Al<sub>4</sub>AsSb<sub>3</sub> (space group P-4m2), +2% uniaxial deformation along [100] by r²SCAN => calculated minimum direct energy gap 1.129 eV
YZn2Si2 (space group C2/m) by DFT-LDA => average DOS within approximately ±0.2 eV of the Fermi level 0.327 states/eV per atom, orientationally averaged unscreened plasma frequency 5.869 eV, orientation-averaged ρλ product 12.46 10⁻¹⁶ Ω m²